the gas-phase reaction RhHI2 → RhI + HI | r²SCAN-D4//PBE0-D3(BJ) (remark: not checked against measurements; the saddle lies below the separated products; a ground state's spin is unsure; the program warned about an electronic state; the products need a change of spin) | enthalpy of activation at 298 K (one step) 138.7 kJ mol⁻¹
the gas-phase reaction Al(CH3)BrCl → AlBr + CH3Cl | optB88-vdW//PBE0-D3(BJ) (remark: the same calculation in ωB97M-V missed its lab check on main-group barriers) | activation enthalpy at 298 K (one step) 373.0 kJ mol⁻¹
gas-phase abstraction reaction of H atoms with HfF4 to give HfF3 and HF | r²SCAN-D4//ωB97X-D3(BJ) (remark: the same calculation in ωB97M-V missed its lab check on activation energies; the saddle lies below the separated products; strong spin-orbit coupling is left out) | ΔH‡ (298 K, doublet path, vs. separated reactants) 75.8 kJ mol⁻¹
gas-phase reaction cyclo[CH(SiI3)CHCHCHCH] → cyclo[C(SiI2)CHCHCHCH] + HI | r²SCAN-D4//PBE0-D3(BJ) (remark: the same calculation in ωB97M-V missed its lab check on main-group barriers; the saddle lies below the separated products) | activation enthalpy at 298 K (one step) 241.1 kJ mol⁻¹
the gas-phase reaction GeH3I → GeH2 + HI | PBE0-D3(BJ) (remark: not checked against measurements; the saddle lies below the separated products) | enthalpy of activation at 298 K (one step) 206.2 kJ mol⁻¹ | molar entropy of activation for one step at 298 K and 1 bar 30 J/(mol K)
bimolecular oxidative-addition reaction between Ir(CH2CHCH2)(CO)3(g) and SiH2Cl2(g) producing Ir(CH2CHCH2)(SiH2Cl)Cl(CO)3(g) | r²SCAN-D4//ωB97X-D3(BJ) (remark: the same calculation in ωB97M-V missed its lab check on activation energies) | Δ‡H at 298 K (singlet PES, referenced to separated reactants) 112.9 kJ mol⁻¹
the gas-phase reaction Rh(tfac)3 + H2 → RhH(tfac)2 + Htfac, tfac: trifluoroacetylacetonato | ωB97M(2)//PBE0-D3(BJ) (remark: not checked against measurements; oxidative addition wasn't searched) | one-step activation enthalpy at 298 K relative to the separated reactants 157.5 kJ mol⁻¹
gas-phase reaction CoCp(CO)2 + Si(NH2)4 → Co(NH2)(CO)2 + Si(NH2)3(cyclo[CHCHCHCHCH]), second reactant: a molecular model of an amino group; surface modeled: silicon nitride | ωB97M-V//ωB97X-D3(BJ) (remark: not checked against measurements; the saddle lies below the separated products; another of the model's groups binds in the highest saddle, which may lie too low) | Δ‡H at 298 K (singlet PES, referenced to separated reactants) 170.1 kJ mol⁻¹
gas-phase reaction Pt(CH3)3Cp → Pt(CH3)Cp + C2H6 | r²SCAN-D4//PBE0-D3(BJ) (remark: the same calculation in ωB97M-V missed its lab check on main-group barriers) | activation enthalpy at 298 K (one step) 194.7 kJ mol⁻¹
gas-phase reaction AlH(CH3)Br → Al(CH3) + HBr | CCSD(T)//PBE0-D3(BJ) (remark: the same calculation in ωB97M-V missed its lab check on main-group barriers) | activation enthalpy at 298 K (one step) 279.4 kJ mol⁻¹
gas-phase reaction Hf(CH3O)3Cp + SiF(OH)(OSiH3)2 → Hf(OSiF(OSiH3)2)(CH3O)2Cp + CH3OH, second reactant: a molecular model of a silanol beside a fluoride; surface modeled: silica | PW6B95-D3(BJ)//ωB97X-D3(BJ) (remark: not checked against measurements; the saddle lies below the separated products) | Δ‡H at 298 K (singlet PES, referenced to separated reactants) -55.1 kJ mol⁻¹
gas-phase reaction AlH2(vinyl) → AlH3 + C2H2 | r²SCAN-D4//PBE0-D3(BJ) (remark: not checked against measurements; the saddle lies below the separated products) | enthalpy of activation at 298 K (one step) 169.2 kJ mol⁻¹